{"compound": "W", "space_group": "Im-3m", "system": "[211] tensile deformation with full transverse and shear relaxation", "method": "r2SCAN", "frequency of the softest non-translational phonon mode in a small supercell under 15% tensile strain (negative values denote imaginary modes) [THz]": 2.24}
{"compound": "H2S on Ru(0001) with every fcc hollow filled by H", "system": "molecular adsorbate, areal density 0.99 nm⁻²", "method": "r²SCAN+rVV10", "net Bader charge of the adsorbate [e]": 0.02, "Φ(with adsorbate) − Φ(without adsorbate) [eV]": 0.03}
{"compound": "CO adsorbed on Si0.5Ge0.5(100)-(2×1), with one Cl on each dimer atom", "system": "coverage 0.82 per nm², intact", "method": "r²SCAN+rVV10", "remark": "not checked against measurements; one random arrangement of the alloy", "adsorption energy (negative if bound) [eV]": -0.10}
{"compound": "zinc blende Al0.67Sc0.33N with Mg on 12.5% of the cation sites and compensating vacancies on 4.17% of the N sites", "system": "stress-free, one quasi-random Al26Sc16Mg6N46 cell", "method": "PBEsol", "remark": "not checked against measurements", "a-axis lattice parameter [Å]": 4.596}
{"compound": "amorphous indium zinc oxide (In:Zn = 1:1 in atomic ratio) with interstitial hydrogen", "system": "average over sites", "method": "DD-PBE0", "remark": "a learned potential made the glass; not checked against measurements; some of its traps are shallow in r2SCAN, and may ionise in a larger cell", "E_rel of OH next to two trapped electrons (charge -1, hydride taken as zero) [eV]": -0.46}
{"compound": "C2_ads → 2 C_ads on RuAl(100) (Al-term.)", "method": "rev-vdW-DF2", "remark": "this method missed its lab check", "activation energy from the adsorbed reactant [eV]": 2.33}
{"compound": "wurtzite AlN co-doped with Zn (25% of cation sites) and Ta (12.5% of cation sites)", "system": "unstressed, one Al30Zn12Ta6N48 SQS, uniform polarity inversion across the flat-layer hexagonal state", "method": "LDA", "remark": "not checked against measurements", "energy barrier for polarization reversal [meV per formula unit]": 131.5, "energy of the switched state relative to the initial state, with the dopant sites unchanged [meV per formula unit]": -5.7, "Ps = ΔP/2 along the c axis [μC/cm2]": 128.3}
{"compound": "Si (Fd-3m) with Sb on 1.56% of the Si sites (7.7×10²⁰ cm⁻³)", "system": "periodic array of neutral dopants, at the undoped r2SCAN lattice", "method": "r2SCAN", "remark": "the same calculation in HSE06 missed its lab check", "relative change in optical effective mass due to spin-orbit coupling for the undoped host with rigid bands at the same electron density [%]": 0.0}
{"compound": "the reaction SiH2F* → SiH2* + F* on Ni-terminated δ-Ni2Si(100) (axes b < a < c)", "method": "rev-vdW-DF2", "TS F···Si distance (bond cleavage) [Å]": 2.20, "abs(ν_imag) at the TS, rigid slab [cm-1]": 177, "net atomic Bader charges summed over the adsorbate in the transition state [e]": -0.35, "ZPVE correction to the forward barrier height [eV]": -0.03}
{"compound": "the gas-phase reaction BMe3(PMe3) → BMe3 + PMe3", "method": "a collision-limit estimate on PBE0-D3(BJ)", "remark": "not checked against measurements", "upper-bound log10 k(p→∞) at 200 °C, with k in s⁻¹": 10.2, "upper-bound log10 k(p→∞) at 300 °C, with k in s⁻¹": 11.7, "upper-bound log10 k(p→∞) at 400 °C, with k in s⁻¹": 12.7}
{"compound": "indium gallium oxide (amorphous, 1 In per 5 Ga)", "system": "O vacancy holding one H (charge 0; as H on metal; the missing O was bonded to 1 In and 2 Ga; nearest metals In at 1.9 Å, Ga at 2.0 Å, Ga at 2.3 Å, Ga at 3.2 Å and Ga at 3.6 Å)", "method": "r2SCAN", "remark": "not checked against measurements; a learned potential made the glass; this form is never the stable one in HSE06", "In, Ga and H hyperfine-induced ESR width (SD of the full spectrum about its centre) [mT]": 259.9, "standard deviation σ of the entire In, Ga and H hyperfine pattern in ESR after removing the nucleus with the largest contribution [mT]": 48.6, "spin participation number divided by the number of atoms in the cell (N ≈ 180)": 0.048}
{"compound": "(0001)-oriented β-Si3N4 with 6.0 NH2 and 6.0 NH surface species per nm²", "system": "band of the antisymmetric Si-N stretch of NH bonded to two Si (one mode per cell) at the reacting site after the step N-H* + SiMe3Cl → N-SiMe3* + HCl, supercell cross-section 1.5 nm²", "method": "rev-vdW-DF2", "remark": "not checked against measurements; the product may have lower forms", "infrared intensity per cell for polarization perpendicular to the surface [km/mol]": 120}
{"compound": "CH3NH2* on Al-terminated Al3Ti(110)", "method": "optB88-vdW//rev-vdW-DF2", "remark": "the same calculation in rev-vdW-DF2 missed its lab check", "adsorption energy E_ads (negative = bound) [eV]": -1.06, "energy of formation from CH4(g), NH3(g) and H2(g) [eV]": -0.03}
{"compound": "adsorbate-free Mo (110) facet", "system": "surface Mo atom (bonded to H and 10 Mo, and to Ge of the adsorbate; level with the adsorbate-free surface's top heavy atom; one of 3 alike) beside reacted GeH4 (split into GeH (on Mo) and 3 × H (on Mo)), coverage 0.89 × 10¹⁴ cm⁻²", "method": "r²SCAN on r²SCAN+rVV10 geometries", "remark": "other products may be lower", "ground-state q_Bader(Mo) [e]": 0.17, "Mo Bader charge (core-hole state, incl. hole charge) [e]": -0.30, "full span of initial-state Mo 3d5/2 XPS shifts within the set of like atoms (highest − lowest) [eV]": 0.12}
{"compound": "the gas-phase ion-pair formation e⁻ + BMe2I → BMeI⁺ + CH3⁻ + e⁻", "method": "CCSD(T)//ωB97X-D3(BJ)", "remark": "not checked against measurements", "minimum energy thermochemically required for the reaction at 0 K [eV]": 10.85}
{"compound": "PO* → O* + P* on Al/Co-terminated CoAl(110)", "method": "harmonic transition-state theory on optB88-vdW//rev-vdW-DF2", "remark": "the same calculation in rev-vdW-DF2 missed its lab check on barriers", "log10 kf(200 °C) in s⁻¹": 11.5, "log10 kf(300 °C) in s⁻¹": 11.6, "log10 kf(400 °C) in s⁻¹": 11.8, "300 °C reverse rate constant per site at unit coverages, log10(k/s⁻¹)": 6.5}
{"compound": "Ta30Al45C25 in amorphous form", "system": "melt-and-quench method", "method": "r²SCAN on PBEsol geometries", "remark": "some light atoms bonded to each other; a learned potential made the glass", "DOS at EF [states/(eV atom)]": 0.36}
{"compound": "Hf0.5Zr0.5O2 in the polar orthorhombic Pca2_1 structure with Y replacing 6.25% and Ga replacing 6.25% of the cations, charge-balanced by vacancies on 3.12% of the O sites", "system": "σ = 0, Hf14Zr14Y2Ga2O62 SQS (one configuration), homogeneous P reversal through Pbcm, O anions traversing the metal planes", "method": "r²SCAN+rVV10", "remark": "this method missed its lab check; real films switch at far lower fields", "forward intrinsic coercive field (maximum-slope estimate from the switching path) [MV/cm]": 18.0, "Ec (intrinsic, max. path slope, backward) [MV/cm]": 10.2}
{"compound": "CaCu2Ge2", "space_group": "I4/mmm", "method": "r2SCAN", "a-axis length [Å]": 4.117, "unit cell dimension c [Å]": 10.164, "observed": "a = 4.139, c = 10.232 Å (ThCr2Si2 type)"}
{"compound": "the reaction 31 NiCp2(g) + 12 SiHCl3(g) + 167 H2(g) → Ni31Si12(s) + 155 C2H4(g) + 36 HCl(g)", "method": "CCSD(T) with measured sublimation enthalpies and rev-vdW-DF2's formation energy of the solid", "reaction enthalpy ΔH at T = 298 K [eV]": -3.98}
{"compound": "ferroelectric orthorhombic HfO2", "system": "substitutional Si on the O site (SiO), site 4a, first shell 3 × Hf and 1 × O at 2.21 Å on average, μi = μi(elemental)", "method": "HSE06", "remark": "not checked against measurements", "defect formation energy at the valence band maximum (q = +2) [eV]": 2.65, "defect formation energy at the valence band maximum (q = 0) [eV]": 10.69, "defect formation energy at the valence band maximum (q = -2) [eV]": 20.07}
{"compound": "clean (-111)-oriented monoclinic ZrO2 surface", "system": "surface Zr atom (bonded to 6 O, and to N of the adsorbate; 1.2 Å below the adsorbate-free surface's top heavy atom) beside reacted trisilylamine (split into SiH3 (on O) and H6NSi2 (on Zr)), coverage 0.75 × 10¹⁴ cm⁻²", "method": "r²SCAN+rVV10", "remark": "other products may be lower", "minimum Zr–O bond length [Å]": 2.07, "largest bonded Zr–O distance [Å]": 2.33, "surface–adsorbate Zr–N bond length [Å]": 2.18}
{"compound": "F-43m InAs containing 2.8×10²⁰ cm⁻³ of Be_In defects (1.56% of In sites)", "system": "periodically repeated neutral impurity, at the pure host's r2SCAN+rVV10 lattice constants, SOC not included", "method": "TASK on r²SCAN geometries", "remark": "not checked against measurements", "number of free holes per dopant atom": 1}
{"compound": "InP", "space_group": "P63mc", "system": "slip by 1/3[-12-10] on the (10-10) plane, slip between the closely spaced atomic planes, d = 1.20 Å", "method": "r2SCAN", "modulus of the Burgers vector for this slip [Å]": 4.169}
{"compound": "Ge(100)-(2×1), with one OH and one H on each dimer, and every OH on the same side of the row", "system": "band of the bend of OH bonded to Ge (4 modes per cell) at the reacting site before the step O-H* + HfCl4 → O-HfCl3* + HCl, 1.3 nm² cell", "method": "rev-vdW-DF2", "intensity-weighted band centre (harmonic) [cm-1]": 916}
{"compound": "Cl at the Ir(111)/TiN(001) coincidence interface", "system": "substituting on the most compressed Ir site, one solute atom per 1.02 nm², matched at 16:11 surface cells, rotated by 4.3°, TiN strained by 3.6% and 0.3%", "method": "r2SCAN", "remark": "not checked against measurements; an idealized interface, with no sites tried inside the TiN", "solute binding energy relative to a substitutional site in bulk Ir, negative if bound [eV]": -0.77}
{"compound": "low-density a-InGaZnO4 (ρ = 5.53 g/cm³)", "system": "In atom (neighbours O at 2.06, 2.13, 2.17, 2.23, 2.24 and 2.34 Å; nearest metal Ga at 2.84 Å; 5.05 Å from the defect) at an O vacancy holding one H (charge 0; as H on metal; the missing O was bonded to 1 In, 1 Ga and 1 Zn; nearest metals Zn at 1.8 Å, In at 2.4 Å, Ga at 2.8 Å, In at 3.2 Å and Zn at 3.4 Å)", "method": "HSE06 on r²SCAN geometries", "remark": "a learned potential made the glass; it may ionize in a larger cell; this form is never the stable one in HSE06", "s-orbital spin population in the atom's PAW sphere [electrons]": 0.003, "p component of the local spin magnetization in the PAW sphere [electrons]": 0.000, "net spin of d character in the atom's projector augmented-wave sphere [electrons]": 0.000}
{"compound": "hydroxylated rutile SnO2 (110) surface with terminal and bridging OH densities of 4.7 and 4.7 nm⁻² respectively", "system": "reaction O-H* + (O)2Sn(NMe2)2* → (O)3Sn(NMe2)* + HNMe2 (later ligand exchange; following O-H* + Sn(NMe2)4 → O-Sn(NMe2)3* + HNMe2 and then O-H* + O-Sn(NMe2)3* → (O)2Sn(NMe2)2* + HNMe2; the grafted Sn is bonded to two O of the surface), periodic surface cell, 1.29 nm²", "method": "RPBE//r²SCAN+rVV10", "remark": "r2SCAN+rVV10 missed its lab check on barriers; no saddle was found; sensitive to the slab's thickness; the proton has already passed before the step; the starting fragment isn't quite the equation's", "activation energy Ea [eV]": 1.03}
{"compound": "gaseous SiH2(CO)⁻", "system": "doublet, anion of: carbonyldihydridosilicon", "method": "ωB97X-D3(BJ)", "stockholder (Hirshfeld) charge on Si [e]": -0.27, "q_Hirshfeld per H atom [e]": -0.14, "CO ligand charge (Hirshfeld) [e]": -0.44, "Hirshfeld spin population ρ_spin(Si)": 0.18, "min. Hirshfeld spin on one H atom": 0.00, "maximum Hirshfeld net spin (α − β) at any one hydrogen centre": 0.02}
{"compound": "Ir(111), with a quarter layer of O in fcc hollows (2×2)", "system": "surface Ir atom (bonded to 9 Ir, and to P of the adsorbate; 1.2 Å below the adsorbate-free surface's top heavy atom) beside reacted PH3 (split into HP (on Ir and O), OH (with O from the slab, with no bond to the surface) and H (on Ir)), coverage 0.98 per nm²", "method": "r²SCAN ΔSCF on r²SCAN+rVV10 geometries", "remark": "its lab check passed, but had no case like this; other products may be lower", "Ir 4f7/2 core-level binding energy relative to EF (calibrated against one experimental peak) [eV]": 60.54, "Ir 4f7/2 relative binding energy (substrate line set to zero) [eV]": -0.27, "Ir 4f7/2 CLS in the initial-state approximation, relative to the substrate peak [eV]": -0.47, "final-state term of ΔEB(Ir 4f7/2) relative to the substrate peak [eV]": 0.20}
{"compound": "polar Pca2₁ phase of HfO2 with 3.12 cat.% Ba and compensating vacancies on 1.56% of O sites", "system": "coherently strained (001) film, -2% biaxial, disorder represented by one Hf31BaO63 quasirandom cell, single ferroelectric domain, 1-axis long, 3-axis parallel to the fluorite-referenced polarization", "method": "r²SCAN+rVV10", "remark": "not checked against measurements", "33 component of the piezoelectric stress tensor e [C/m2]": -0.89, "31 component of the piezoelectric stress tensor e [C/m2]": -0.92, "32 component of the piezoelectric stress tensor e [C/m2]": -1.63, "15 component of the piezoelectric stress tensor e [C/m2]": -0.06, "24 component of the piezoelectric stress tensor e [C/m2]": 0.68}
{"compound": "unmodified Cu2O (111) surface", "system": "ordered monolayer of the carboxylic acid C13H10O2 (R-COOH → RCOO* + H*, R = biphenyl-4-yl, H* on a surface anion), 4.84 molecules/nm², 3 per cell", "method": "r²SCAN+rVV10 on rev-vdW-DF2 geometries", "remark": "not checked against measurements; a non-stoichiometric surface may be more stable; not every molecule is bonded to the surface; protons moved, so the layer isn't quite the equation's product; includes a rearrangement of the surface", "reaction energy per molecule relative to the uncoated surface and gas-phase molecules (negative = favorable) [eV]": -2.07}